Simulation summary

Task: estimate the HSE06 + SOC result for Y3GaC in Pm-3m.
Answer: S_undoped(300 K) -33 uV/K, S_undoped(600 K) -25 uV/K and S_undoped(900 K) -14 uV/K